formula	space group	case	functional	remark	result
W-containing symmetric tilt CSL boundary Σ13 (431)[-111] in fcc-Cu	-	substituting for Cu, 3.07 solute atoms per nm²	r2SCAN + Landauer transport	this method missed its lab check on pure metals' clean boundaries; may not be converged	ΔRA relative to the clean boundary 0.836 fΩ m²; RA 0.978 fΩ m²; average probability of electron reflection 53.1 %; Landauer–Büttiker conductance per unit area 0.5426 ×10¹⁵ S/m²
amorphous phase of GeSe2	-	reaction Ge-Se + NH3 → Ge-NH2 + H-Se of one molecule with one Ge-Se bond, at one 2.37 Å bond picked for a low transition state, with the attacked Ge bonded to 4 Se, and the leaving Se to 2 Ge at an angle of 101° to the bond	r2SCAN+rVV10	this method missed its lab check on reaction energies; a learned potential made the glass	energy of reaction from the separated gas molecule and glass, negative when energetically favored 0.22 eV
Cu solute at the fcc Ir Σ7 (321)[-111] STGB	-	substituting for Ir, 1.21 solute atoms per nm²	PBEsol + spin-orbit coupling + Landauer transport	the same calculation in r2SCAN missed its lab check on pure metals' clean boundaries; may not be converged	ΔRA relative to the clean boundary 0.061 fΩ m²; RA 0.804 fΩ m²; average probability of electron reflection 60.6 %; Landauer–Büttiker conductance per unit area 0.7534 ×10¹⁵ S/m²
Ti2AlC	P6_3/mmc, No. 194	In diffusion via vacancies, on Al's site, paired with a vacancy of Al	RPBE on r2SCAN geometries	the same calculation in r2SCAN missed its lab check	activation energy for diffusion with a frozen-in vacancy concentration 0.70 eV